Simulation summary

Task: estimate the r²SCAN result for the (001) surface of Sr2PdO3 (Immm) (19.1 Å film).
Answer: theoretical smallest direct gap 0.795 eV